DFT results

MoCl₄* + Cl* on a-Ta₂O₅ (from MoCl₅, 4.7 OH/nm², one O moved from the surface to Mo on relaxation), H2 adsorbed, in-plane cell area 1.27 nm², pressure of the gas 10 Pa | transition-state theory on r2SCAN+rVV10 (remark: not checked against measurements; one patch of a glass that a learned potential made; the precursor's own reaction is doubtful; the reference surface relaxed to a lower form; the slab has a lower form) | log10 of the equilibrium fractional coverage by the intact molecule, ignoring reactions (250 °C) -7.3
gaseous FeH2⁺, quartet, rearranged, cation of: iron dihydride | ωB97X-D3(BJ) | Hirshfeld charge on the Fe atom 0.81 e | Hirshfeld charge on each H atom 0.10 e | Hirshfeld spin population on the Fe atom 2.98 | Hirshfeld spin population on each H atom 0.01
NH(ads) on clean W(110), undissociated, 0.88 molecules/nm² | r2SCAN+rVV10 (remark: this method missed its lab check) | adsorption energy (negative if bound) -6.17 eV
gas-phase reaction CaCl2 → CaCl + Cl | a collision-limit estimate on PBE0-D3(BJ) (remark: not checked against measurements) | log10 of an upper bound on the high-pressure rate constant in s⁻¹ (200 °C) -36.3 | log10 of an upper bound on the high-pressure rate constant in s⁻¹ (300 °C) -27.1 | log10 of an upper bound on the high-pressure rate constant in s⁻¹ (400 °C) -20.6
CNH adsorbed on Ru(10-11) | rev-vdW-DF2 | net Bader charge on the adsorbate -0.71 e | work function change on adsorption (one adsorbate per 0.93 nm²) -0.47 eV | highest harmonic wavenumber of the adsorbate 3400 cm-1
amorphous Si₃N₄ film surface with NH₂ and NH site densities of 4.3 and 4.3 nm⁻², respectively, reaction N-H* + RuCp2 → N-Ru(C5H5)* + CpH (RuCp2 = bis(cyclopentadienyl)ruthenium) at a full inhibitor layer of acetic acid (bound by AcOH + NH2* → C2H3O2* + NH3; 4.3 per nm²), in-plane cell area 1.16 nm², pressure of the gas 10 Pa | transition-state theory on rev-vdW-DF2//r2SCAN+rVV10 (remark: not checked against measurements; its edge-sharing tetrahedra may be unusually reactive; one patch of a glass that a learned potential made; the slab has a lower form; with estimated vibrations) | Arrhenius activation energy of the reaction from the adsorbed state (250 °C) 3.27 eV | log10 of the rate constant of the reaction from the adsorbed state in s⁻¹ (250 °C) -19.8 | log10 of the reverse rate constant in s⁻¹ (250 °C) 4.3 | Arrhenius activation energy of desorption of the gaseous product (250 °C) 1.05 eV | log10 of the rate constant of desorption of the gaseous product in s⁻¹ (250 °C) 8.3 | log10 of the reaction probability per collision (250 °C) -30.7
amorphous Ga-Zn-O with Ga:Zn = 5:1, O atom (bonded to 2 Ga and 1 Zn; 3.03 Å from the defect) at an O vacancy holding one H (charge +1; as H on metal; the missing O was bonded to 2 Ga and 2 Zn; nearest metals Ga at 1.9 Å, Zn at 2.0 Å, Zn at 2.3 Å, Ga at 2.4 Å and Ga at 3.2 Å) | LAK on r2SCAN geometries (remark: such values missed their lab check; a learned potential made the glass) | quadrupole coupling C_Q of ¹⁷O 3.32 MHz
the reaction CH2CHCH2O* + O* → CHCHCH2O* + OH* on Co(0001) | harmonic transition-state theory on optB88-vdW//rev-vdW-DF2 (remark: the same calculation in rev-vdW-DF2 missed its lab check on barriers) | log10 of the forward rate constant in s⁻¹ (200 °C, per site at unit coverages) 0.8 | log10 of the forward rate constant in s⁻¹ (300 °C, per site at unit coverages) 3.0 | log10 of the forward rate constant in s⁻¹ (400 °C, per site at unit coverages) 4.5 | log10 of the backward rate constant in s⁻¹ (300 °C, per site at unit coverages) 6.0
cubic diamond (carbon), Al_C, charge 0, spin 1/2, about C3v symmetry, nucleus: C with 4 C at 1.54 Å, 2.73 Å from the atom with the most spin, mean of 3 alike | r2SCAN on HSE06 geometries | net spin on the atom (in its Voronoi cell) 0.000 electrons
one Ta atom on a free-standing octahedral (1T) TiS₂ monolayer missing one S atom from the upper face and a nearest S atom from the lower face, in the ground-state configuration | r2SCAN+rVV10 (remark: a lower state that displaces an atom of the sheet isn't counted) | distance from the sheet's mid-plane 0.13 Å | Bader charge of Ta 1.81 e | shortest Ta-S distance 2.42 Å | shortest Ta-Ti distance 2.79 Å
the reaction CH2OH* → HCHO* + H* on Co/Si-terminated CoSi(100) | RPBE//rev-vdW-DF2 (remark: not checked against measurements) | reaction energy (each species adsorbed separately) -0.20 eV
native copper oxide modeled as Cu₂O(100) with 5.6 bridging OH nm⁻², reaction O-H* + Ru(tmm)(CO)3 → O-Ru(CO)3(tmm·H)* (Ru(tmm)(CO)3 = tricarbonyl(trimethylenemethane)ruthenium) at a full inhibitor layer of bis(dimethylamino)dimethylsilane (bound by SiMe2(NMe2)2 + H* → SiC4H12N* + C2H7N; 1.4 per nm²), 1.43 nm² of surface per supercell | optB88-vdW//r2SCAN+rVV10 (remark: not checked against measurements) | transition-state energy (relative to the separated reactants) 0.72 eV | activation barrier (from the adsorbed state) 1.48 eV | shift of the transition-state energy by the inhibitor (inhibited less uninhibited surface, each at its best site) 0.55 eV | reaction energy (from the separated reactants to the adsorbed products) 0.15 eV
hydroxylated hexagonal La2O3(0001), with 10.0 OH per nm², Cl atom (in Cl3Hf; bonded to Hf, and to La of the surface; accepting 2 H bonds from O; one of 2 alike) of the adsorbed product of the step O-H* + HfCl4 → O-HfCl3* + HCl, coverage 0.83 per nm² | r2SCAN ΔSCF on r2SCAN+rVV10 geometries (remark: not checked against measurements; one of several forms of this termination; the surface is metastable, as it has a lower form; the product may have lower forms) | initial-state part of the Cl 2p3/2 shift (relative to Cl bonded to Hf in gaseous HfCl4) -2.72 eV
amorphous Al₂O₃ surface at a coverage of 7.2 OH per nm², C atom (bonded to 3 H and Si; C-Si 1.84 Å) of intact adsorbed SiMe2(NMe2)2, areal coverage of 0.90 per square nanometer | r2SCAN+rVV10 (remark: one small patch, and a learned potential made the glass; the surface is metastable, as it has a lower form) | bond length C-H 1.09 Å | height above the adsorbate-free surface's top heavy atom 0.2 Å
4H-SiC [P63mc], Cu on Si's site, 4H polytype, charge -2, spin 1/2, on the hexagonal site of Si, about Cs symmetry, nucleus: Si with 4 C at 1.81 to 1.91 Å, 3.08 Å from the atom with the most spin, mean of 2 alike | PBEsol on HSE06 geometries (remark: the isotropic part lacks core polarization) | isotropic ²⁹Si hyperfine coupling a -7.73 MHz | axial ²⁹Si hyperfine coupling b (A∥ = a + 2b) -0.96 MHz
Y-doped tetragonal (P42/nmc) Hf₀.₅Zr₀.₅O₂ with Y on 12.5% of cation sites and compensating vacancies on 3.12% of O sites, in-plane cell vectors of the polar phase's (111) plane scaled by +2% biaxial strain, own orientation of lowest energy, one special quasi-random Hf₁₄Zr₁₄Y₄O₆₂ cell | DFT (r2SCAN) (remark: not checked against measurements; the tetragonal cell is distorted, and is tetragonal only on average) | shortest edge of the pseudocubic cell 5.152 Å | middle edge of the pseudocubic cell 5.167 Å | longest edge of the pseudocubic cell 5.219 Å
α-germanium, N_Ge–Si_Ge complex, at the measured lattice, charge 0, Cs symmetry, local vibrational mode: the 4th highest of 5 | DFT (r2SCAN) | share of the mode's kinetic energy (on the defect's Si) 0.71 | share of the mode's kinetic energy (on a Ge 2.50 Å from the defect's Si, the higher in share of 2 such) 0.08 | share of the mode's kinetic energy (on a Ge 2.50 Å from the defect's Si, the lower in share of 2 such) 0.07 | share of the mode's kinetic energy (on the defect's N) 0.07 | share of the mode's kinetic energy (on a Ge 2.00 Å from the defect's N) 0.02 | angle of the motion from a ⟨110⟩ direction (for the defect's Si) 3 degrees
the gas-phase ion-pair formation e⁻ + GeH3(NiPr2) → GeH2(NiPr2)⁺ + H⁻ + e⁻ | B2GP-PLYP-D3(BJ)//ωB97X-D3(BJ) (remark: not checked against measurements) | thermochemical threshold energy at 0 K 8.81 eV
the gas-phase dissociative ionization e⁻ + AlBr3(NHMe2) → AlBr3⁺ + HNMe2 + 2 e⁻ | PBE0-D3(BJ)//ωB97X-D3(BJ) (remark: not checked against measurements) | thermochemical threshold energy at 0 K 12.09 eV
polar o-phase (Pca21) ZrO₂ (010) film with 6 layers of metal ions and vacuum on both sides, polar along c, 1 × (2 N in place of 3 O) on each face of the 27 Å² cell | r2SCAN+rVV10 (remark: not checked against measurements) | mean cation Bader charge in cation layer 1 (counted from the surface, mean of both faces) 2.40 e | mean cation Bader charge in cation layer 2 (counted from the surface, mean of both faces) 2.59 e | mean cation Bader charge in cation layer 3 (counted from the surface, mean of both faces) 2.68 e
gaseous diethyl ether (Et2O), C atom (bonded to 2 H, O and C; one of 2 alike), isolated molecular species | r2SCAN+rVV10 | bond length C-H 1.10 Å | bond length C-O 1.41 Å | bond length C-C 1.51 Å
first saddle point on the reaction path for Ti–O bond rupture by HCl in water-solvated TiF₃-OTi(OH)₃ (cluster model for TiO₂), 3 further explicit waters, etchant at 1 mol/L, its parts already together, a path on which the metal first binds the new group; at this point: Ti-Cl forms | B3LYP-D4/C-PCM | Ti-O distance (bond to the leaving group) 1.744 Å | magnitude of the imaginary frequency 58 cm-1 | Ti-Cl distance (forming bond) 3.448 Å | angle between the forming bond and the bond to the leaving group 76 degrees
He + Se system (two neutral atoms in free space), lowest state identified, spin-unrestricted SCF | scalar-relativistic ωB97M-V (remark: unlike r2SCAN's) | net number of unpaired spins (1.8 Å apart) 0.00
gas-phase reaction LaCp2(NHMe) → LaCp2 + NHMe | a collision-limit estimate on ωB97M(2)//PBE0-D3(BJ) (remark: not checked against measurements) | log10 of an upper bound on the high-pressure rate constant in s⁻¹ (200 °C) -22.1 | log10 of an upper bound on the high-pressure rate constant in s⁻¹ (300 °C) -15.1 | log10 of an upper bound on the high-pressure rate constant in s⁻¹ (400 °C) -10.1
oxygen interstitial (O_i) in a-In-Ga-Zn-O with In:Ga:Zn = 2:1:1, at a site where it rests at charge 0 as a peroxide ion, with O bonded to In at 2.25 Å, In at 2.27 Å, In at 2.28 Å, and O bonded to In at 2.15 Å, In at 2.59 Å, Fermi level at the conduction band minimum, against ½O2 | DFT (r2SCAN) (remark: a learned potential made the glass; not checked against measurements, and a related check on crystals missed; one site in one model) | formation energy (charge 0) 0.81 eV | formation energy (charge -2) -1.32 eV
Sr3Rh8B6 [Fmmm], r2SCAN structure, axes a < b < c | LAK | mean Fermi velocity 4.84 ×10⁵ m/s
clean Mo(110), reaction [CH3S]* + MoO2Cl2 → Cl* + [CH3S]MoO2Cl at a full inhibitor layer of methanethiol (bound by MeSH → CH3S* + ½ H2; 7.8 per nm²), in-plane cell area 1.54 nm², pressure of the gas 10 Pa | transition-state theory on r2SCAN+rVV10 (remark: not checked against measurements; an unconfirmed saddle; the adsorbed precursor is ionized, so this holds only at about one per cell; with estimated vibrations) | log10 of the prefactor of the reaction from the adsorbed state in s⁻¹ (400 °C) 11.5 | log10 of the rate constant of the reaction from the adsorbed state in s⁻¹ (400 °C) -3.2
one Mo atom on suspended single-layer 1H-WSe₂ with one O substituting for Se on the upper side | HSE06+rVV10 on r2SCAN+rVV10 geometries (remark: the same calculation in r2SCAN+rVV10 missed its lab check; a lower state that displaces an atom of the sheet isn't counted) | binding energy (at its deepest site, against the free atom, positive if bound) 1.63 eV | energy relative to an adatom on the pristine sheet (at its deepest site) -0.87 eV
gas-phase dissociative ionization e⁻ + Ir(acac)(C2H4) → Ir(acac)⁺ + C2H4 + 2 e⁻, acac: acetylacetonato | r2SCAN-D4//ωB97X-D3(BJ) (remark: not checked against measurements) | thermochemical threshold energy at 0 K 9.46 eV
gas-phase ion-pair process e⁻ + SnH(NH₂)₂ → SnH(NH₂)⁺ + NH₂⁻ + e⁻ | PBE0-D3(BJ)//ωB97X-D3(BJ) (remark: not checked against measurements) | thermochemical threshold energy at 0 K 9.47 eV
the gas-phase ligand exchange MoO2(acac)2 + AlH3 → MoH(O)2(acac) + AlH2(acac), acac: acetylacetonate | ωB97M-V//ωB97X-D3(BJ) (remark: not checked against measurements) | reaction enthalpy at 298 K -145.9 kJ/mol | Gibbs energy of reaction at 100 °C and 1 bar -160.2 kJ/mol | Gibbs energy of reaction at 200 °C and 1 bar -164.3 kJ/mol | Gibbs energy of reaction at 300 °C and 1 bar -168.3 kJ/mol | Gibbs energy of reaction at 400 °C and 1 bar -172.3 kJ/mol
rearranged form of α-cristobalite SiO2(101) with NH2, after replacing 0.6 NH2 per nm² by Cl, periodic surface cell, 1.63 nm² in area | RPBE//r2SCAN+rVV10 (remark: the surface is metastable, as it has a lower form) | shift of the vacuum level from the unmodified surface (against the potential deep in the slab) 0.27 eV